Crystal	Space group	Theory	Remark	Result
Sr₆FeRh₃O₁₂	R32	r2SCAN+U	the magnetic order is undecided	total magnetic moment per atom 0.23 Bohr magnetons per atom
Sc₂IrO₆	P321	r2SCAN	-	largest local moment 1.14 μB; volume magnetization μ0M 0.00 T; magnetic energy difference ΔE = E_other − EFM (lowest-energy other order) -54 meV per magnetic atom